Calculated properties

## CdZn4Te5 (I-4)
HISS+SOC results
theoretical minimum direct band gap: 2.033 eV